According to DFT (r2SCAN), iridium replacing aluminum in alpha-Al<sub>2</sub>O<sub>3</sub> (neutral charge state) has a separation between the iridium atom and each of its 6 nearest oxygen atoms of 2.04 Å and a force constant k of the Ir–O stretch (6 nearest O atoms) of 14.6 eV/Å².
At the rev-vdW-DF2 level, the reaction 1/2 [RhCl(CO)2]2(g) + 1/4 [AlH(CH3)2]2(g) → Rh(s) + 1/2 Al(CH3)Cl2(g) + 2 CO(g) + 1/2 CH4(g) (remark: this method missed its lab check, putting depositions too far uphill) shows a reaction energy (electronic) of 0.32 eV, a free energy change of the reaction at 200 °C, 1 bar of each gas of -1.26 eV, a free energy change of the reaction at 300 °C, 1 bar of each gas of -1.57 eV and a free energy change of the reaction at 400 °C, 1 bar of each gas of -1.87 eV.
According to HSE06 + a hydrogenic model with r2SCAN's band mass, a gold interstitial in cassiterite (SnO<sub>2</sub>) (remark: a lower state may be missing; spin-orbit coupling matters here, and is left out; less sure for a partly filled d or f shell; the host's gap may be too narrow; this method missed its lab check) has a (+1/0) donor level above the valence band of 2.84 eV and a donor ionization energy (+1/0) of 0.03 eV.
At the DFT (PBEsol) level, Al_ad on fcc Al(111) (ideal bulk termination) (remark: not checked against measurements) shows an E<sub>form</sub> vs. bulk of 0.98 eV.